Calculated properties

amorphous In-Ga oxide (In:Ga = 1:1), O atom (bonded to 1 In and 2 Ga at 1.85 to 2.14 Å), defect-free, quenched sample 4 | LAK on r2SCAN geometries (remark: such values missed their lab check; a learned potential made the glass) | C_Q(¹⁷O) 5.78 MHz
Σ5 (310)[001] symmetric tilt coincidence-site-lattice boundary in CsCl-type RhAl with Mo occupying the Al site, most stable site, solute coverage of 1 atom per 0.84 nm² | r²SCAN | minimum Mo-Rh distance from the solute 2.69 Å | minimum Mo-Al distance from the solute 2.81 Å | local magnetic moment of the Mo solute from Hirshfeld analysis 0.00 μ_B | atomic volume of the Mo solute (Voronoi) 15.8 Å^3
amorphous indium gallium zinc oxide with an atomic ratio of In:Ga:Zn = 2:2:1, O atom (bonded to 1 In and 2 Ga at 1.83 to 2.27 Å), pristine, quenched model 8 | HSE06 on r2SCAN geometries (remark: such values missed their lab check; a learned potential made the glass) | C_Q(¹⁷O) 5.03 MHz
Zr3Au2Al (space group Fd-3m), r2SCAN structure | r2SCAN with spin–orbit coupling + Boltzmann transport with a constant mean free path (remark: not checked against measurements) | three-axis average of the transverse orbital MR at a field-mean free path product of 100 T nm 5.9 % | three-axis average of the transverse orbital MR at a field-mean free path product of 1000 T nm 110 % | longitudinal orbital MR (three-axis average, field × mean free path = 100 T nm) 3.7 % | longitudinal orbital MR (three-axis average, field × mean free path = 1000 T nm) 49 %
two-atom system of uncharged Cl and Cd in free space, zero of energy at infinitely separated atoms, lowest electronic state obtained | scalar-relativistic r2SCAN (remark: not checked against measurements) | pair potential V(r) at r = 1.3 Å 33.70 eV | pair potential V(r) at r = 1.4 Å 21.70 eV | pair potential V(r) at r = 1.5 Å 13.47 eV | pair potential V(r) at r = 1.6 Å 7.856 eV | pair potential V(r) at r = 1.8 Å 1.545 eV | pair potential V(r) at r = 2 Å -1.116 eV
the gas-phase reaction Rh(allyl)(CO)2 + NH3 → Rh(NH2)(CO)2 + propene | PBE0-D3(BJ) (remark: not checked against measurements; the saddle lies below the separated products; the barrier from the reactants' complex may be much higher) | ΔH^‡ at 298 K for one step, referenced to isolated reactants 64.9 kJ mol⁻¹ | entropic term ΔS‡ of the one-step barrier at 298 K and 1 bar, measured from separated reactants -149 J/(mol K)
bare α-Al2O3(0001), N atom (bonded to 2 H and N) of intact adsorbed N2H4, coverage 0.73 per nm² | HSE06 ΔSCF on r2SCAN+rVV10 geometries | N 1s BE (vs. E<sub>vac</sub> of the adsorbate-free surface, one-point calibration to experiment) 405.93 eV
methylated amorphous SiO2 (a model of SiOCH), with 2.8 Si-CH3 and 1.4 OH per nm², reaction O-[C4H12NSi]* + MoO2Cl2 → O-MoOCl2(O[C4H12NSi])* at a full inhibitor layer of bis(dimethylamino)dimethylsilane (bound by SiMe2(NMe2)2 + H* → SiC4H12N* + C2H7N; 0.7 per nm²), 1.45 nm² cell | optB88-vdW//r2SCAN+rVV10 (remark: not checked against measurements; one patch of a glass that a learned potential made; the slab may have a lower form) | energy of the adsorbed products relative to the separated reactants -0.36 eV
gaseous TiCl2(NMe2)2⁻, doublet, anion of: dichlorobis(dimethylamido)titanium | ωB97X-D3(BJ) | centre-to-ligand Ti–Cl distance 2.355 Å | centre-to-ligand Ti–N distance 1.937 Å | Cl–Ti–Cl interatomic angle 113 degrees | smallest Cl–Ti–N bond angle 108 degrees | ∠(Cl–Ti–N)_max 111 degrees | N–Ti–N interatomic angle 106 degrees
Si-I, V<sub>Si</sub>-In<sub>Si</sub>, overall spin moment 2 μB when the defect charge is -1, 1 μB when it is -2 | HSE (remark: it has rearranged away from the named sites; the spin is unsure) | configuration coordinate displacement ΔQ for the -1/-2 transition 0.77 amu^½ Å | maximum ionic displacement between the -1 and -2 charge states 0.04 Å
β-Si3N4(0001) with 6.0 NH2 and 6.0 NH per nm², band of the Si-N stretch of NH2 bonded to Si (mixed with the motion of the slab's own bonds; 2 modes per cell) at the reacting site before the step N-H* + SiMe2(NMe2)2 → N-SiMe2(NMe2)* + HNMe2, 1.5 nm² cell | rev-vdW-DF2 (remark: not checked against measurements) | out-of-plane IR intensity per cell 40 km/mol
the reaction Mo(CO)6(g) + Si2H6(g) → MoSi2(s) + 6 CO(g) + 3 H2(g) | rev-vdW-DF2 (remark: this method missed its lab check, putting depositions too far uphill) | E<sub>elec</sub>(products) − E<sub>elec</sub>(reactants) 3.16 eV | Gibbs reaction energy at 200 °C, all gases at 1 bar each -1.55 eV | Gibbs reaction energy at 300 °C, all gases at 1 bar each -2.44 eV | Gibbs reaction energy at 400 °C, all gases at 1 bar each -3.32 eV
amorphous indium gallium zinc oxide with an atomic ratio of In:Ga:Zn = 2:3:1, O atom (bonded to 2 In, 1 Ga and 1 Zn; 3.61 Å from the defect) at an O vacancy holding two H (charge +2; as one H on metal and a hydroxyl; the missing O was bonded to 1 In and 2 Ga; nearest metals Ga at 2.0 Å, In at 2.0 Å, Ga at 2.5 Å, Zn at 3.5 Å and Ga at 3.5 Å) | r²SCAN (remark: such values missed their lab check; a learned potential made the glass) | C_Q(¹⁷O) 3.66 MHz | asymmetry η<sub>Q</sub> of the quadrupole coupling tensor 0.41
oxygen vacancy in 1:2:1 amorphous In-Ga-Zn oxide (In:Ga:Zn cation ratio), Fermi energy at E<sub>C</sub>, chemical potential set by ½O<sub>2</sub> | HSE06 (relaxed in HSE06) (remark: a learned potential made the glass; not checked against measurements) | sample-to-sample standard deviation of E<sub>form</sub> at the most favourable site, charge state +2 0.28 eV | sample-to-sample standard deviation of E<sub>form</sub> at the most favourable site, charge state 0 0.18 eV
F atom elimination from MoHF upon gas-phase electron capture to leave the MoH⁻ anion | ωB97M-V//ωB97X-D3(BJ) (remark: not checked against measurements; a ground state's spin is unsure) | E<sub>th</sub> (thermochemical, 0 K) 4.56 eV
amorphous InGaZnO4 of low density (5.53 g/cm³), In atom (bonded to 5 O; 1.96 Å from the defect) at an O vacancy (charge +2; the missing O was bonded to 2 In and 2 Zn; nearest metals In at 2.0 Å, Zn at 2.5 Å, In at 2.6 Å, Zn at 3.1 Å and Zn at 3.3 Å) | r²SCAN (remark: not checked against measurements; a learned potential made the glass; includes a lasting rearrangement of the glass; without the cell's charged background, about 0.2 eV higher per unit of positive charge; with the core hole its sign may differ) | In 1s BE shift (initial state only) vs. mean In BE of the defect-free film 0.61 eV | initial-state In 1s core-level binding energy shift relative to the same atom in the defect-free structure 0.26 eV
transition state for diffusion of N into the Si-terminated C54-TiSi2(111) surface, axes a < b < c, 1.5 N atoms/nm², between its most stable site on the surface and that up to 2.15 Å deep | rev-vdW-DF2 (remark: the clean surface is partly reconstructed) | signed vertical distance of N above the clean slab's top atoms -0.15 Å | N–Si nearest-neighbour distance 1.77 Å | N–Ti nearest-neighbour distance 1.97 Å | atoms-in-molecules (AIM) charge of nitrogen -1.62 e
Zn-Si co-doped wurtzite Al<sub>0.75</sub>Sc<sub>0.25</sub>N with 2.08% Zn and 2.08% Si on the cation sites, unstressed, one Al<sub>34</sub>Sc<sub>12</sub>SiZnN<sub>48</sub> SQS, uniform polarity inversion across the flat-layer hexagonal state | HSE06 on r2SCAN+rVV10 geometries (remark: not checked against measurements) | polarisation switching barrier 125.7 meV per formula unit
reaction between surface-bound NH<sub>3</sub> and one chlorine adatom to give NH<sub>2</sub> and HCl, both adsorbed, on the N-terminated (10-11) face of epsilon-phase TaN | harmonic transition-state theory on r2SCAN+rVV10//rev-vdW-DF2 (remark: the same calculation in rev-vdW-DF2 missed its lab check on barriers; freeing the products takes more than this barrier; only an estimate, as no saddle converged; a reactant or product has no intact minimum) | log10 of the forward rate coefficient in s⁻¹ per surface site at 200 °C, for unit coverages of the reactants -7.3 | log10 of the forward rate coefficient in s⁻¹ per surface site at 300 °C, for unit coverages of the reactants -3.6 | log10 of the forward rate coefficient in s⁻¹ per surface site at 400 °C, for unit coverages of the reactants -1.0
amorphous indium gallium zinc oxide with an atomic ratio of In:Ga:Zn = 1:3:2, Ga atom (bonded to 4 O; 3.37 Å from the defect) at an O vacancy holding two H (charge +2; as one H on metal and a hydroxyl; the missing O was bonded to 2 Ga and 1 Zn; nearest metals Ga at 1.9 Å, Ga at 2.0 Å, Zn at 2.9 Å, Ga at 3.3 Å and Ga at 3.3 Å) | r²SCAN (remark: not checked against measurements; a learned potential made the glass; without the cell's charged background, about 0.2 eV higher per unit of positive charge; with the core hole its sign may differ) | Ga 1s BE shift (initial state only) vs. mean Ga BE of the defect-free film 0.38 eV | initial-state Ga 1s core-level binding energy shift relative to the same atom in the defect-free structure 0.11 eV
pristine (100) surface of TiN, reaction [CH3O]* + Ru(tmm)(CO)3 → [CH3O]Ru(tmm)(CO)2* + CO (Ru(tmm)(CO)3 = tricarbonyl(trimethylenemethane)ruthenium) at a full inhibitor layer of trimethoxy(propyl)silane (bound by Si(nPr)(OMe)3 → SiC5H13O2* + CH3O*; 1.7 per nm²), 10 Pa gas pressure, 1.78 nm² cell | transition-state theory on rev-vdW-DF2//r2SCAN+rVV10 (remark: not checked against measurements; from a constrained structure, not a true saddle; its electronic state is in doubt; the constraint may raise the top; with estimated vibrations) | Arrhenius E<sub>a</sub> of the reaction from the adsorbed state at 250 °C 2.44 eV | decadic logarithm of the rate coefficient in s⁻¹ for reaction out of the adsorbed state at 250 °C -10.4
CuTiGe (space group No. 62), DFT-r2SCAN optimised structure, b<sub>0</sub> < a<sub>0</sub> < c<sub>0</sub> | HSE06 + Boltzmann transport with a constant mean free path (remark: not checked against measurements) | three-axis average of the transverse orbital MR at a field-mean free path product of 100 T nm 1.7 % | three-axis average of the transverse orbital MR at a field-mean free path product of 1000 T nm 48 % | longitudinal orbital MR (three-axis average, field × mean free path = 100 T nm) 1.1 % | longitudinal orbital MR (three-axis average, field × mean free path = 1000 T nm) 29 %
amorphous In-Ga-Zn oxide (In:Ga:Zn = 1:1:4), Zn atom (bonded to 4 O; 3.86 Å from the defect) at an O vacancy holding one H (charge -1; as H on metal; the missing O was bonded to 1 In and 3 Zn; nearest metals Ga at 1.5 Å, In at 1.8 Å, Zn at 2.5 Å, Zn at 2.6 Å and Zn at 3.3 Å) | r²SCAN (remark: such values missed their lab check; a learned potential made the glass; metals trap two of the electrons, and in HSE06 such forms are almost never as stable as charge +1; the sign means little, as η is near 1) | zinc-67 quadrupolar coupling C_Q 21.5 MHz | asymmetry η<sub>Q</sub> of the quadrupole coupling tensor 0.93
Hg<sub>2</sub>Na (space group No. 191), relaxed using the r2SCAN functional | GGA-PBEsol (remark: the lattice has imaginary phonons at 295 K in one or more functionals) | areal ballistic conductance for transport normal to the (0001) plane 0.685 ×10¹⁵ S/m² | areal ballistic conductance for transport normal to the (10-10) plane 0.519 ×10¹⁵ S/m² | areal ballistic conductance for transport normal to the (11-20) plane 0.517 ×10¹⁵ S/m² | areal ballistic conductance for transport normal to the (10-11) plane 0.608 ×10¹⁵ S/m²